First-principles data

With r²SCAN+rVV10, we obtain for the etch step (*O)SiF3 + Cl(g) → *O• + SiClF3(g) (Cl• breaking the last Si-O back bond, from the Si side; once the site has reacted with 1 HF) on amorphous SiO2 surface with an F coverage of 4.1 nm⁻² (starting geometry around one Si atom: Si-F bonds of 1.56, 1.56 and 1.57 Å, Si-O bond of 1.60 Å, in a cell of 1.45 nm²) (remark: one patch of a glass that a learned potential made; one site of one small amorphous model; the surface is metastable, as it has a lower form) a zero-point correction to the activation barrier from the adsorbed state of -0.03 eV.

Calculations on the etch step (*Si)2(*SiH)Si(NH2) + HCl(g) → (*Si)2SiCl(NH2) + *SiH2 (HCl breaking the Si-Si dimer bond) on H-terminated Si(100)-(2×1) (one H per dimer atom) (simulation cell of 1.18 nm²) with r²SCAN+rVV10 (remark: a proton is already shared or passed in the adsorbed state) yield a ZPE correction to the activation energy from the adsorbed state of -0.18 eV and a ZPE(adsorbed reactant state) − ZPE(separated reactants) of 0.17 eV.

With r²SCAN+rVV10, we obtain for the reaction Ga(CH3)2* + H* → GaCH3* + CH4(g) (elimination from an adsorbed fragment; the group's CH3 leaves with the other site's H) at neighbouring atoms of two dimers in one row (Ge-Ga(CH3)2 and Ge-H) on otherwise hydrogen-terminated Si(001)-2×1 surface (in-plane supercell area of 2.36 nm²) a zero-point correction to the reaction barrier of -0.04 eV and a ZPE correction to the reaction energy, to the separated products of 0.06 eV.

With r²SCAN+rVV10, we obtain for the etch step (*Ge)2GeBr2 → the surface without it + GeBr2(g) (GeBr2 leaving; once the site has reacted with 1 HBr) on bromine-terminated germanium (111) with one Ge-Br bond per top-layer atom (simulation cell of 1.25 nm²) (remark: includes the strain of a crowded layer) a ΔE_ZPE‡ of -0.04 eV.

With r²SCAN+rVV10, we obtain for the ligand transfer F* + B(CH3)3 → CH3* + BF(CH3)2, which hands CH3 to a top Al atom (originally bonded to 2 O and 2 F) on fluorine-passivated α-Al2O3(0001) with 10.2 fluorine atoms per nm² (surface area of 1.37 nm² per cell) (remark: the starting site has a lower form) a zero-point correction to the activation barrier from the adsorbed state of -0.01 eV, a ΔZPE‡ (separated reactants → TS) of 0.05 eV, a ZPE contribution to the adsorption energy of the unreacted adsorbed state of 0.05 eV and a change in zero-point energy from the separated reactants to the separated products of -0.01 eV.

With r²SCAN+rVV10, we obtain for the etch step (*N)2(*NH)SiF + HF(g) → (*N)2SiF2···*NH2 (HF adding across the Si-N back bond (to *NH); biaxially strained by -4%) on β-Si3N4(0001) slab capped with 6.0 NH2/nm² and 6.0 NH/nm² (simulation cell of 1.38 nm²) a ZPE correction to the activation energy from the adsorbed state of 0.03 eV.

Calculations on the reaction O-H* + SiH3Me → O-SiH2Me* + H2 (first ligand exchange) on hydroxylated monoclinic HfO2(-111), with 2.3 terminal OH and 2.3 bridging OH per nm² (1.31 nm² cell) with r²SCAN+rVV10 yield a zero-point energy correction to the activation barrier from the adsorbed state of 0.00 eV, a zero-point vibrational energy (ZPVE) correction to the transition state energy with respect to the isolated reactants of 0.05 eV, a vibrational zero-point contribution to the adsorption energy ΔE_ads in the pre-reaction complex of 0.06 eV and a zero-point vibrational energy (ZPVE) correction to the energy of reaction, from separated reactants to separated products of -0.17 eV.